aqueous cleavage of the Si-O bond of Si(OSi(OH)3)2F-OSi(OH)3 (a cluster model of SiO2) by water (helped by H3PO4), 3 further explicit waters, etchant at 1 mol/L, associative path
functional: r2SCAN-D4/SMD//B3LYP-D4
remark: this method missed its lab check; the change with temperature is unreliable
base-10 logarithm of the per-bond Eyring rate in s⁻¹ at 80 °C and an etchant concentration of 1 mol L⁻¹: 2.3
base-10 logarithm of the per-bond Eyring rate in s⁻¹ at 160 °C and an etchant concentration of 1 mol L⁻¹: 1.9

the aqueous cleavage of the In-O bond of [In(OH)3-OSi(OH)3]⁻ (a cluster model of a silicate of In) by H2O2 (keeping its O-O bond), 3 further explicit waters, etchant at 1 mol/L, a path on which the metal first binds the new group
functional: ωB97M-V/C-PCM//B3LYP-D4
remark: this method missed its lab check; the change with temperature is unreliable; the metal has fewer neighbors than in many solids, so may react far more easily than its film; the metal may hold too few waters; ωB97M-V's barriers on metals are below measured ones; forms with a further bridge, which can be much lower, were left out
base-10 logarithm of the per-bond Eyring rate in s⁻¹ at 80 °C and an etchant concentration of 1 mol L⁻¹: 7.0

the aqueous cleavage of the Si-Si bond of SiH2(OH)-SiH2OH (a cluster model of silicon) by F⁻, 3 further explicit waters, etchant at 1 mol/L, associative path
functional: DLPNO-CCSD(T)/CBS//B3LYP-D4 plus ωB97M-V/SMD solvation
remark: this method missed its lab check; the change with temperature is unreliable
base-10 logarithm of the per-bond Eyring rate in s⁻¹ at 80 °C and an etchant concentration of 1 mol L⁻¹: 0.3

breaking of the Si-N bond by F⁻(aq) in silicon nitride modeled as the cluster Si(OH)3-NH2, 2 further explicit waters, etchant at 1 mol/L, associative path
functional: ωB97M-V/C-PCM//B3LYP-D4
remark: this method missed its lab check; the change with temperature is unreliable; ωB97M-V's Si-N barriers are far below those from measured etch rates
base-10 logarithm of the per-bond Eyring rate in s⁻¹ at 80 °C and an etchant concentration of 1 mol L⁻¹: 5.9

Si–N bond cleavage in Si(NH2)3-N(SiH3)2 (a silicon nitride cluster model) by HF2⁻ with NH4⁺ in aqueous solution, 3 further explicit waters, etchant at 1 mol/L, its parts already together, associative path
functional: PBE0-D3(BJ)/SMD//B3LYP-D4
remark: this method missed its lab check; the change with temperature is unreliable; probably overstates the barrier, as another protonated group would leave first; a lower path may exist; ωB97M-V's Si-N barriers are far below those from measured etch rates
decadic logarithm of the Eyring–Polanyi rate per bond in s⁻¹ at 80 °C with the pre-formed etchant complex at 1 mol dm⁻³: -1.3

Ti–N bond-breaking step in wet etching of surface-oxidized titanium nitride by aqueous HF with H3O⁺ (TiF3-NH2 cluster), 3 further explicit waters, etchant at 1 mol/L, its parts already together, a path on which the metal first binds the new group
functional: r2SCAN-D4/SMD//B3LYP-D4
remark: this method missed its lab check; the change with temperature is unreliable; the metal has fewer neighbors than in many solids, so may react far more easily than its film; the metal may hold too few waters; ωB97M-V's barriers on metals are below measured ones
decadic logarithm of the Eyring–Polanyi rate per bond in s⁻¹ at 80 °C with the pre-formed etchant complex at 1 mol dm⁻³: 4.0

Si–H bond breaking by F⁻ attack on Si(GeH3)(OH)2-H in water (cluster model for SiGe), 3 further explicit waters, etchant at 1 mol/L, associative path
functional: r2SCAN-D4/SMD//B3LYP-D4
remark: this method missed its lab check; the change with temperature is unreliable
base-10 logarithm of the per-bond Eyring rate in s⁻¹ at 80 °C and an etchant concentration of 1 mol L⁻¹: 3.1

Si-Si bond breaking by H2O with the aid of F⁻(aq) for silicon modeled as a SiH(SiH3)2-SiH3 cluster, 3 further explicit waters, etchant at 1 mol/L, associative path
functional: LC-ωPBE-D3(BJ)/SMD//B3LYP-D4
remark: this method missed its lab check; the change with temperature is unreliable
base-10 logarithm of the per-bond Eyring rate in s⁻¹ at 80 °C and an etchant concentration of 1 mol L⁻¹: -9.2

aqueous-phase scission of the gallium–oxygen bond in Ga(OH)F(H2O)-OGa(OH)2(H2O) (a molecular model for Ga2O3) by H2O2 (whose oxygen–oxygen bond stays intact), 3 further explicit waters, etchant at 1 mol/L, a path on which the metal first binds the new group
functional: r2SCAN-D4/SMD//B3LYP-D4
remark: this method missed its lab check; the change with temperature is unreliable; the metal has fewer neighbors than in many solids, so may react far more easily than its film; the metal may hold too few waters; ωB97M-V's barriers on metals are below measured ones; forms with a further bridge, which can be much lower, were left out
base-10 logarithm of the per-bond Eyring rate in s⁻¹ at 80 °C and an etchant concentration of 1 mol L⁻¹: 6.4

aqueous cleavage of the Si-O bond of Si(OSi(OH)3)(OH)2-OSi(OH)3 (a cluster model of SiO2) by F⁻, 3 further explicit waters, etchant at 1 mol/L, associative path
functional: ωB97M-V/C-PCM//B3LYP-D4
remark: this method missed its lab check; the change with temperature is unreliable
base-10 logarithm of the per-bond Eyring rate in s⁻¹ at 80 °C and an etchant concentration of 1 mol L⁻¹: 5.1

the aqueous cleavage of the Si-O bond of SiF3-OSiF3 (a cluster model of SiO2) by HF2⁻, 3 further explicit waters, etchant at 1 mol/L, associative path
functional: ωB97M-V/C-PCM//B3LYP-D4
remark: this method missed its lab check; the change with temperature is unreliable; rough, as its top isn't a saddle; a lower path may exist
base-10 logarithm of the per-bond Eyring rate in s⁻¹ at 80 °C and an etchant concentration of 1 mol L⁻¹: 2.6

Si–Ge scission by 2 HF(aq) in the Si(GeH3)(OH)2-GeH3 cluster representing SiGe, 3 further explicit waters, etchant at 1 mol/L, its parts already together, associative path
functional: PBE0-D3(BJ)/SMD//B3LYP-D4
remark: this method missed its lab check; the change with temperature is unreliable; ωB97M-V's barriers for Ge and SiGe are far above those from measured etch rates
decadic logarithm of the Eyring–Polanyi rate per bond in s⁻¹ at 80 °C with the pre-formed etchant complex at 1 mol dm⁻³: 1.2